Simulation summary

When a-Ir65N35 (quenched from the melt) is calculated with LDA on PBEsol geometries (remark: some light atoms bonded to each other; partly a metal with trapped N2 molecules; its elements have begun to separate, so it may depend on the cell's size; not fully relaxed; a learned potential made the glass), the density of states at the Fermi level is 0.72 states/(eV atom).

We ran DFT (PBEsol) on Pca21-phase ZrO2 doped with 12.5% Y and 6.25% Ge (cation-site basis) and containing 3.12% compensating O vacancies (O-site basis) (unstressed, one Zr26Y4Ge2O62 special quasi-random structure, single-domain, long axis labelled 1, positive 3 along the polarization relative to the fluorite parent phase) (remark: not checked against measurements; functionals disagree widely) and found that its piezoelectric constant e33 is -0.79 C/m².

When interstitial N in Ti5Si3 in P63/mcm is calculated with RPBE + defect scattering theory (remark: not checked against measurements; only the initial slope, as a whole at.% may add far less; may not be converged with the cell's size), the residual resistivity in the dilute limit (averaged over directions) is 17.4 μΩ cm per at.%.

We ran PBE0-D3(BJ) on the gas-phase reaction In(iPr)Cl2 → InCl2 + iPr (remark: not checked against measurements) and found that its bond dissociation enthalpy at 298 K is 214.0 kJ/mol and its reaction entropy at 298 K and 1 bar is 182 J/(mol K).

We ran DFT (r2SCAN) on an O atom (bonded to 4 In at 2.07 to 2.42 Å) in amorphous oxide with a metal composition of In:Ga:Zn = 3:1:2 (quenched sample no. 4, free of defects) (remark: such values missed their lab check; a learned potential made the glass) and found that its quadrupole coupling C_Q of ¹⁷O is -3.24 MHz and its field-gradient asymmetry η is 0.38.

When [1-100](11-23) STGB of hcp Re is calculated with DFT (r2SCAN) (remark: not checked against measurements), the work of separation to the crystal's plain, relaxed faces is 5.98 J/m² and the work of cleaving the perfect crystal on the boundary's planes is 7.47 J/m².

We ran r2SCAN+rVV10 on C-doped tetragonal HfO2 (P42/nmc) with 6.25% of the cation sites substituted (σ = 0, single SQS configuration, Hf30C2O64) (remark: the tetragonal cell is distorted, and is tetragonal only on average; the cell is held, and may deform if free) and found that its mean Born effective charge of C is 2.66 e, its mean Born effective charge of Hf is 5.22 e and its mean Born effective charge of O is -2.53 e.

When the gas-phase dissociation BCl2I⁻ → BCl2 + I⁻ is calculated with ωB97M-V//ωB97X-D3(BJ) (remark: not checked against measurements), the dissociation energy at 0 K is 1.22 eV.

When V_O with added H near the a-HfO2/a-InGaZn4O7 interface (depth in a-InGaZn4O7 = 2.7 Å, relative to interface 1) is calculated with hybrid DFT (HSE06) (remark: one site in one model; one charge is only metastable; the glass itself may hold the carrier; the passivant doesn't stay bonded at the defect; includes a wider rearrangement of the stack; this method missed its lab check), the transition level above valence band of amorphous InGaZn4O7 (+3/+1) is 2.75 eV.

We ran ωB97M-V/C-PCM//B3LYP-D4 on the reaction of Si(NH2)3-NH2 (Si3N4 cluster model) with two HF in water to break the Si–N bond (associative mechanism, 3 additional explicit waters, preformed etchant complex at 1 mol/L) (remark: this method missed its lab check) and found that its Gibbs energy of the product complex relative to the separated reactants (25 °C) is -114.3 kJ/mol.

When a freestanding 0.58-nm-diameter nanowire oriented along the [110] direction of tungsten disilicide in I4/mmm (9 atoms per unit cell, composition W3Si6) is calculated with PBEsol on rescaled r2SCAN geometries (remark: partly reconstructed from the ideal cut), the largest atomic magnetic moment is 0.22 μB, the lowest atomic magnetic moment (negative if opposed to the largest) is 0.00 μB and the net sum of the atomic magnetic moments (per 9-atom cell) is 0.57 μB.

When the recoil ejection of Cl from the surface of bare buckled-dimer Si(100)-p(2×2) + Cl (6.8 nm⁻²) (1.18 nm² slab at 0 K, outermost Cl with 1 bond to substrate Si, launched at 5.109 eV along the outward normal, single run) is calculated with r2SCAN molecular dynamics, the rise of the Cl (at 10.13 fs) is 0.51 Å, the rise of the Cl (at 22.52 fs) is 1.04 Å, the rise of the Cl (at 38.03 fs) is 1.57 Å, the rise of the Cl (at 58.63 fs) is 2.08 Å and the rise of the Cl (at 82.47 fs) is 2.53 Å.

When an AbA-CbC-stacked bilayer of Janus WSSe (Se-W-S, bottom to top) on WSe2 (registry given bottom first, anions in caps, strained to a shared lattice constant a) is calculated with optB86b-vdW (remark: not checked against measurements), the electrostatic potential step (vacuum above minus below) is -709.2 mV, the interlayer shear mode of rigid layers is 9.4 cm-1 and the interlayer breathing mode of rigid layers is 23.8 cm-1.

We ran rev-vdW-DF2//r2SCAN+rVV10 on the reaction O-[C5H13O2Si]* + Ru(EtCp)2 → O-Ru(EtCp)* + [C5H13O2Si]EtCp (Ru(EtCp)2 = bis(ethylcyclopentadienyl)ruthenium) at a full inhibitor layer of trimethoxy(propyl)silane (bound by Si(nPr)(OMe)3 + H* → SiC5H13O2* + CH4O; 1.8 per nm²) on TiN(111) surface with a full O monolayer at bulk-continuation N sites, one in three O present as O-H (supercell area of 1.62 nm²) (remark: not checked against measurements; a surface atom is drawn up, over an unknown barrier; from a constrained structure, not a true saddle; other bonds change too) and found that its transition-state energy (relative to the separated reactants) is 5.49 eV and its activation barrier (from the adsorbed state) is 6.18 eV.

We ran HSE06 on r2SCAN geometries on Ia-3 In2O3 containing 1.9×10²¹ Ta atoms/cm³ in place of 6.25% of the In atoms (charge-neutral periodic doping, site bonded to 6 oxygen atoms, cell fixed to the undoped r2SCAN lattice, dopant site symmetry 2, no spin-orbit interaction) (remark: this method missed its lab check; another form is close in energy, and other methods may prefer it) and found that its calculated change in the band gap on doping (between the host-like band edges) is -0.105 eV.

We ran hybrid DFT (HSE06) on an O vacancy with added H near the interface of SiO2 on the polar faces of GaN (0.7 Å into the amorphous SiO2 from interface 1, the Ga face, (0001), of GaN against SiO2) (remark: one site in one model; the passivant doesn't stay bonded at the defect; not checked against measurements) and found that its binding energy (positive if bound) relative to a free H atom (Fermi level at the VBM of GaN) is 3.79 eV.

When one impact of a neutral 15 eV Ar atom on fluorinated monoclinic HfO2(-111), with 18.3 F per nm² (incident along the normal, aimed at a point 0.1 Å from the middle of the widest gap between the top atoms, on a line that passes 1.73 Å from F 1.0 Å above the top and 1.85 Å from F 0.3 Å above the top, slab at 0 K, depths below the host's highest atom, negative above it) is calculated with r2SCAN molecular dynamics (remark: one trajectory, not a mean), the depth of the projectile (at 1.3 fs) is -3.92 Å, the depth of the projectile (at 8.9 fs) is -3.27 Å, the depth of the projectile (at 16.6 fs) is -2.62 Å, the depth of the projectile (at 24.5 fs) is -1.97 Å, the depth of the projectile (at 33.5 fs) is -1.35 Å and the depth of the projectile (at 37.7 fs) is -1.20 Å.

When the asymmetric 70.5° tilt grain boundary about [110], (0 0 1)/(-2 2 1) in bcc Mo is calculated with PBEsol + Landauer transport (remark: the same calculation in r2SCAN missed its lab check; a form of nearly equal energy has another resistance), the specific resistance is 0.848 fΩ m², the mean electron reflection probability (incident from the (0 0 1) grain) is 52.4 %, the mean electron reflection probability (incident from the (-2 2 1) grain) is 50.7 % and the Landauer conductance per area is 0.6078 ×10¹⁵ S/m².

When iron-doped wurtzite GaN (25% of cation sites) (zero pressure, one Ga36Fe12N48 SQS, single-domain state) is calculated with hybrid DFT (HSE06) (remark: the same calculation in r2SCAN+rVV10 missed its lab check; an electronic state is unsure), the piezoelectric constant d33 is 3.2 pm/V, the piezoelectric constant d31 is -1.6 pm/V, the piezoelectric constant d15 is -2.5 pm/V and the piezoelectric constant d33,f of a clamped film (along c) is 2.21 pm/V.

We ran RPBE on atomic Ni adsorbed on the Al/Ni-terminated (211) facet of NiAl (structure type CsCl) (ideal, unreconstructed surface) (remark: not checked against measurements; its lowest form is Ni on Al's site plus Al adatom) and found that its effective formation energy (against the bulk, stoichiometric crystal at 300 °C) is 0.58 eV.

We ran DFT (r2SCAN) on Cr replacing In (Cr_In) in bixbyite indium(III) oxide in Ia-3 (In site surrounded by 6 O atoms averaging 2.19 Å away, m_tot(q = +2) = 1 μB, m_tot(q = +1) = 2 μB) (remark: the host also self-traps holes; such energies were too low in their lab check) and found that its vertical photoionization energy (hole release from charge +2) is 1.38 eV.

We ran CCSD(T)//ωB97X-D3(BJ) on the gas-phase ion-pair formation e⁻ + RhCl2(NH2) → RhCl2⁻ + NH2⁺ + e⁻ (remark: not checked against measurements; a large triples correction; a ground state's spin is unsure) and found that its thermochemical threshold energy at 0 K is 10.06 eV.

When the initial uptake of tetrakis(dimethylamido)titanium after the inhibitor bis(dimethylamino)dimethylsilane (100 Pa; a full layer wherever it stays) on bare Ru(0001) versus amorphous SiO2 with 4.1 OH per nm² (precursor at 10 Pa) is calculated with transition-state theory on r2SCAN+rVV10 (no better than guessing on published processes) (remark: this method missed its lab check on sticking probabilities; first steps on ideal surfaces, not a film's selectivity; one patch of a glass that a learned potential made; the slab has a lower form; this approach missed its lab check on selectivity; uptake on Ru(0001) may be too high; uptake on SiO2 may be too high), the log10 of the uptake rate on Ru(0001) over that on SiO2 (150 °C) is -9.9, the log10 of the uptake rate on Ru(0001) over that on SiO2 (250 °C) is -8.6 and the log10 of the uptake rate on Ru(0001) over that on SiO2 (350 °C) is -7.7.

When the gas-phase dissociative ionization e⁻ + SnOBr → SnO⁺ + Br + 2 e⁻ is calculated with ωB97M-V//ωB97X-D3(BJ) (remark: not checked against measurements), the thermochemical threshold energy at 0 K is 10.83 eV.